1. TiRuO3 (R3c), -1% biaxial strain in the (0001) plane: DFT-PBEsol energy relative to the unstrained cell 1.553 meV/atom, mean in-plane stress, positive in tension -2.407 GPa
2. PbGe₂SeTe₂ (P3m1, No. 156): DFT (r2SCAN) mean electron mass 0.23 electron masses
3. HgZn5S6 (Pm): PBEsol+D3(BJ) mean electron mass 0.14 electron masses
4. O1-nickel dioxide, +0.75% biaxial strain parallel to (0001): PBE+D3(BJ) volume 10.1 Å³ per atom
5. Ac2ZnSn (Fm-3m), +0.5% biaxial strain in the (001) plane: DFT (r2SCAN) (remark: without LO-TO splitting) top optical phonon 110 cm⁻¹
6. ordered Sn₀.₅Ge₀.₂₅Si₀.₂₅ (C2/m, No. 12): LAK volume 29.4 Å³ per atom
7. wurtzite boron phosphide: hybrid DFT (HSE06) computed band gap 1.90 eV [measured: BP (zinc blende, F-43m): band gap = 2.0 eV]
8. ordered HfSi₀.₅Ge₀.₅ (Pmmm, No. 47): DFT (LDA) energy of formation -0.54 eV per atom
9. Ruddlesden-Popper barium orthoplumbate: vdW-DF-C09 (remark: without LO-TO splitting) top optical phonon 589 cm⁻¹
10. PtMo₂ReS₈ (platinum molybdenum rhenium sulfide) (P3m1, No. 156): DFT-PBE density of states within about 0.4 eV of the Fermi level 0.432 states/eV per atom, largest spin moment on one atom 0.000 μB
11. Cd₄SSe₂Te (Pmm2, No. 25), +2% strain applied along the [010] axis: Stillinger-Weber (force field) energy relative to the unstrained cell 2.448 meV/atom, uniaxial stress, positive in tension 1.390 GPa
12. InGa4YN6 (Cm): DFT (r2SCAN) (remark: doubtful) hole mass (harmonic mean over directions) 0.555 m_e
13. ordered Ge₀.₇₅Si₀.₂₅ (R-3m, No. 166), +0.5% biaxial strain parallel to (0001): DFT-PBE strain normal to the (0001) plane -0.174 %
14. LiCuS (lithium copper sulfide) (F-43m, No. 216), at a pressure of 12 GPa: PBEsol+U volume 12.4 Å³ per atom
15. ZrPtSe₄ (zirconium platinum selenide) (P2/c, No. 13), (100) biaxial strain, ε_∥ = +1%, ε_⊥ = 0: PET-MAD-S 1.6+D3(BJ) (machine-learned potential) energy relative to the unstrained cell 1.616 meV/atom, mean in-plane stress, positive in tension 1.040 GPa
16. wurtzite boron arsenide: PET-OMat-S+D3(BJ) (machine-learned potential) energy of formation -0.01 eV per atom